Computed values

Compound  Space group  System  Method  Remark  Result
beta-Si$_3$N$_4$  -  H-O pair ($\mathrm{H_{i}}$–$\mathrm{O_{i}}$), charge +1, C1 symmetry, local vibrational mode: the highest of 2, mainly a stretch of O-H  DFT-r2SCAN  -  H→D isotope shift of the defect's harmonic vibrational frequency -944.8 cm-1; harmonic frequency ratio r = ω(H)/ω(D) for deuterium substitution of the defect's hydrogen 1.373; isotopic shift in harmonic frequency when the defect's ¹⁶O is replaced by ¹⁸O -11.4 cm-1
one layer of pseudomorphic Rh on Ru(0001)  -  -  RPBE  the added element's arrangement is assumed  E$_{vac}$ − E$_F$ 4.85 eV
gas-phase dissociation Hf(MeCp) → Hf + MeCp  -  -  PBE0-D3(BJ)//ωB97X-D3(BJ)  not checked against measurements; an atom's spin-orbit lowering may be too small  0 K bond dissociation energy 4.21 eV
amorphous mixed oxide of indium, gallium and zinc in the atomic proportions 4:2:3  -  Zn atom (bonded to 4 O at 1.91 to 2.04 Å), defect-free, quenched sample 2  DFT-r2SCAN  such values missed their lab check; a learned potential made the glass  ⁶⁷Zn C_Q -19.1 MHz; η (EFG) 0.33
He + Cd system (two neutral atoms in free space)  -  lowest electronic state found  scalar-relativistic r²SCAN  -  energy spacing of the two most stable electronic configurations identified at an interatomic distance of 0.07 Å 0.26 eV; energy spacing of the two most stable electronic configurations identified at an interatomic distance of 0.1 Å 0.37 eV; energy spacing of the two most stable electronic configurations identified at an interatomic distance of 0.125 Å 0.44 eV; energy spacing of the two most stable electronic configurations identified at an interatomic distance of 0.15 Å 0.46 eV; energy spacing of the two most stable electronic configurations identified at an interatomic distance of 0.2 Å 0.51 eV; energy spacing of the two most stable electronic configurations identified at an interatomic distance of 0.25 Å 0.41 eV
aqueous conversion of [Y(HO2)(OH)(H2O)5]⁺ (distorted dodecahedral, singlet, ligand bound by 1 O and 1 OH, protonated at coordinated O) to [Y(HO2)(OH)(H2O)4]⁺ (pentagonal bipyramidal, singlet, ligand bound by 1 O and 1 OH, protonated at coordinated O)  -  balanced by liquid water; ligand, in any protonation state: peroxide  PBE0-D3(BJ)/SMD//B3LYP-D4 with no outer waters  not checked against measurements  ΔG°(25 °C) -7.9 kJ/mol
Al(N(CH3)2)Cl2 adsorbed on Al-terminated Al3Ti(110)  -  -  RPBE//rev-vdW-DF2  the same calculation in rev-vdW-DF2 missed its lab check  E$_{ads}$ (negative if bound) -1.29 eV; formation energy relative to Al(s), CH$_4$(g), NH$_3$(g), HCl(g) and H$_2$(g) -1.27 eV
the reaction CH3CHCHC* → CH2CHCHC* + H* on Rh(111)  -  -  rev-vdW-DF2  not checked against measurements  reaction energy with each species adsorbed separately -0.33 eV
β-ZrF4(100)  -  reaction Zr(acac)3* + F* + Sn(acac)2(g) → Zr(acac)4* + SnF(acac)(g) at a top Zr atom (originally bonded to 6 F), 1.54 nm² cell  rev-vdW-DF2//r²SCAN+rVV10  not checked against measurements; a state may be metastable; crowded by its periodic images  reaction energy of the ligand's uptake 0.37 eV
polar Pca2₁ phase of ZrO$_2$ with 3.12 cat.% La and 3.12 cat.% Ta  -  stress-free, one quasi-random Zr30LaTaO64 cell, single domain, axis 1 the long one and 3 along the polarization as counted from fluorite  r²SCAN+rVV10  not checked against measurements  elastic stiffness coefficient c11 (Voigt notation) 355 GPa; elastic stiffness coefficient c22 (Voigt notation) 380 GPa; elastic stiffness coefficient c33 (Voigt notation) 360 GPa; elastic stiffness coefficient c23 (Voigt notation) 126 GPa; elastic stiffness coefficient c13 (Voigt notation) 105 GPa; elastic stiffness coefficient c12 (Voigt notation) 141 GPa
aqueous reaction H3PO4 + Si(OH)2(NHSiH3)(OP(O)(OH)2) → SiH3(NH2) + Si(OH)2(OP(O)(OH)2)2  -  undissociated molecules at 1 mol/L in pure water, no explicit solvent  ωB97M-V/C-PCM//B3LYP-D4  checked against only a few measurements  Gibbs free energy change for the reaction at 25 °C -52.1 kJ/mol
the reaction MoO2(acac)2(g) + 7/4 BH3(g) → Mo(s) + 7/4 BH2OC(CH3)(CHC(CH3)(O))(g) + 5/4 CO2(g) + 7/4 H2(g)  -  acac: acetylacetonate  r²SCAN+rVV10//rev-vdW-DF2  this method missed its lab check, putting depositions too far uphill  ΔE$_{el}$ for the reaction -1.42 eV; reaction free energy at 200 °C with each gas at 1 bar -2.69 eV; reaction free energy at 300 °C with each gas at 1 bar -2.92 eV; reaction free energy at 400 °C with each gas at 1 bar -3.16 eV
Sn(OAc) + OAc dissociation channel of the isolated Sn(OAc)$_2$ molecule  -  -  B2GP-PLYP-D3(BJ)//ωB97X-D3(BJ)  not checked against measurements  0 K bond dissociation energy 4.18 eV
SiMe3Cl adsorbed on TiN(111), with a full layer of O in the places of the next N  -  coverage 1.08 per nm², intact  r²SCAN+rVV10  an idealized termination  adsorbate net charge from Bader analysis 0.01 e; adsorbate-induced work function change -0.36 eV
ZnO  -  Zn-site Fe (FeZn), charge +1, 5 unpaired electrons, no free-carrier scattering, 1e20 defects/cm³  r²SCAN + T-matrix and Boltzmann transport  this method missed its lab check on dopants that give free carriers; the defect's scattering is probably a little low; leaves out scattering by the defect's spin or reorientation; the longest shear waves are probably too slow  ⟨τ$_{ph}$-def⁻¹⟩ at 0.5 THz 0.0038 ns⁻¹; ⟨τ$_{ph}$-def⁻¹⟩ at 1 THz 0.057 ns⁻¹
amorphous mixed oxide of indium, gallium and zinc in the atomic proportions 4:1:1  -  O atom (bonded to 3 In and 1 Ga at 2.11 to 2.19 Å), defect-free, quenched sample 3  r²SCAN with semicore states  such values missed their lab check; a learned potential made the glass  ¹⁷O quadrupolar coupling constant C_Q -2.33 MHz
amorphous Ga2O3  -  O vacancy (charge +1; the missing O was bonded to 3 Ga; nearest metals Ga at 1.8 Å, Ga at 1.9 Å, Ga at 2.6 Å, Ga at 3.1 Å and Ga at 3.5 Å)  DFT-HSE06  not checked against measurements; a learned potential made the glass  ΔE vs. the mean of the q+1 and q−1 charge states (state q never stable if ΔE > 0) 1.75 eV
Cl in place of one Ta atom in the top plane of the Ta(110) surface  -  Cl relaxes off the site  rev-vdW-DF2  this method missed its lab check on pure metals  formation energy of substitutional Cl on the Ta site relative to HCl(g) − 1/2 H$_2$(g) and Ta(s) -1.20 eV; ΔE$_{seg}$ (this site minus the equivalent site at 4.6 Å depth) -3.37 eV
the reaction Mo((CH3)3CNH)N* + H* → MoN* + (CH3)3CNH2* on Mo/N-terminated β-Mo2N(001)  -  -  rev-vdW-DF2  the saddle is only one stage's, and another may be higher; DFT didn't follow the whole path  Mo-N separation at the saddle point for the dissociating bond 2.21 Å; nitrogen-hydrogen distance in the activated complex (bond being formed) 1.39 Å; magnitude of the imaginary vibrational wavenumber at the saddle point, slab kept rigid 1220 cm-1; net Bader charge of the adsorbate at the transition state -0.49 e; zero-point vibrational energy correction to the forward reaction barrier 0.03 eV
cubic diamond (C)  -  Cl interstitial ($\mathrm{Cl_{i}}$), with the pure elements as reservoirs  rev-vdW-DF2 with HSE06 band edges  a lower state may be missing; not checked against measurements  E$_{form}$ (E$_F$ at midgap) 21.12 eV; most stable charge state with the Fermi level at midgap 0.00 e
gas-phase ligand exchange Ru(C2H5)Cp(CO)2 + Si2H6 → RuHCp(CO)2 + CH3CH2SiH2SiH3  -  -  ωB97M-V//ωB97X-D3(BJ)  not checked against measurements; part of the path wasn't followed, so the barrier may be higher  enthalpy of activation at 298 K (singlet pathway, from separated reactants) 173.5 kJ/mol
reaction Ru(CH3NC(CH3)NCH2)(Me-amd)(CO)2* → Ru(Me-amd)(CO)2* + CH3NC(CH3)NCH2* on Al-terminated RuAl(100)  -  Me-amd: N,N'-dimethylacetamidinate  optB88-vdW//rev-vdW-DF2  the same calculation in rev-vdW-DF2 missed its lab check  intrinsic activation energy of the surface step, from the adsorbed reactant 0.12 eV
2H-WSe$_2$  -  W-site Li (LiW)  r²SCAN+rVV10 with HSE06 band edges  -  lowest stable defect charge state -2 e
Si  No. 227  (111) cleavage with Ga replacing Si atoms at the fracture plane, 1.95 Ga per nm² or 1 per 4 primitive cells of the plane, neutral cell, cut between atomic planes 2.36 Å apart, with Ga in the crystal before cleaving  DFT-r2SCAN  on a k-mesh that may miss the band edges  calculated E$_g$ (including defect states, if any) 0.00 eV